HoScB4 (Pmmm) / r²SCAN / crystallographic density Dx: 6.37 g/cm³ / energy relative to the most stable decomposition products: 23 meV/atom / density of states at the Fermi level: 0.30 per eV per atom
Na2ZnGeSe4 (I-42m) / PET-MAD / temperature derivative of pressure at constant volume and 300 K from a machine-learned interatomic potential: 3.00 MPa/K
AgInSe (P4/nmm) / r2SCAN+rVV10 / formation enthalpy: -0.19 eV atom⁻¹
orthorhombic Ra3Au (Immm), wavelength: 633, thickness: 10 / r²SCAN / plasma energy (minimum over polarisation directions): 1.69 eV / ratio of the second-largest to the largest principal plasma energy: 0.83 / photon-energy span of the optically clear window above the lowest-lying plasmon mode: 0.00 eV / reflectance at 633 nm: 58 % / −ε1/ε2 at 633 nm: 0.55 / lightness L*: 82
cubic Ac2RuZn (Fm-3m) / r²SCAN / formation enthalpy: -0.09 eV atom⁻¹
ScO(OH)·H2O (Pmn21) / r2SCAN+D4 / atomic volume: 10.6 A^3/atom
ScMgSn2 (P4/mmm) / r²SCAN / atomic volume: 22.7 A^3/atom
orthorhombic SrPdZn (Pnma) / r²SCAN / width of the spectral range with hyperbolic behavior: 0.00 eV / C* (CIE L*C*h): 10 / lightness L*: 83 / colour coordinate a*: -4 / b*: 8 / plasma energy (minimum over polarisation directions): 3.85 eV